Q: What does r²SCANh give for SiC (P6222)?
A: The static dielectric constant ε_0 is 18.3.
Experimentally, SiC (α, hexagonal, P63mc) has a static permittivity of 10.2 (at 1 MHz).

Task: estimate the DFT (r2SCAN) result for WO3 (R3c).
Answer: static dielectric constant ε_0 37.6
Experimentally, WO3 (P21/c) has a static permittivity of 300.

Q: What does DFT (r2SCAN) give for chalcopyrite CdSiAs2 (I-42d)?
A: The static dielectric constant ε_0 is 13.9.

Task: estimate the r²SCAN+U, with HSE06's ε∞ result for FeNbO4 (P21212).
Answer: static dielectric constant ε_0 159.6

Task: estimate the r²SCAN+U, with HSE06's ε∞ result for Ni3Pt3Rh4Ir2O18 (P3).
Answer: static dielectric constant ε_0 11.1

Q: What does HSEsol give for Hg2GaSCl2 (C2/m)?
A: The static dielectric constant ε_0 is 9.2.

Task: estimate the r²SCANh result for Cu2SnSiS4 (P3121).
Answer: static dielectric constant ε_0 39.8

Task: estimate the r²SCAN+U+rVV10, with HSE06's ε∞ result for CuBeF4 (P21/c).
Answer: static dielectric constant ε_0 4.8

Task: estimate the r²SCANh result for ZnWO3F2 (C2/m).
Answer: static dielectric constant ε_0 13.4

Q: What does DFT (r2SCAN) give for VO2F (Cc)?
A: The static dielectric constant ε_0 is 24.3.

Q: What does r²SCAN+U, with HSE06's ε∞ give for Ca2MnO4 (I41/acd)?
A: The static dielectric constant ε_0 is 21.6.

Task: estimate the r²SCAN+U result for Cu3Co2AlO6 (P-3m1).
Answer: static dielectric constant ε_0 9.2